Simulation summary

Task: estimate the PBEsol at r²SCAN's lattice result for C$_{Si}$-V$_{Si}$ in α-quartz SiO$_{2}$ in P3$_{2}$21 (C1 geometry, q = -4) (remark: the structure may be metastable in r2SCAN).
Answer: bond length C-O (the shortest at the defect) 1.209 Å

Task: estimate the HSE06 on r²SCAN geometries result for an O atom (bonded to 2 In and 1 Ga; 3.40 Å from the defect) at an O vacancy (charge 0; the missing O was bonded to 3 In; nearest metals In at 1.7 Å, In at 1.9 Å, In at 2.0 Å, Zn at 3.1 Å and Zn at 3.4 Å) in amorphous InGaZnO4 of low density (4.75 g/cm³) (remark: such values missed their lab check; a learned potential made the glass).
Answer: quadrupole coupling C_Q of ¹⁷O 3.60 MHz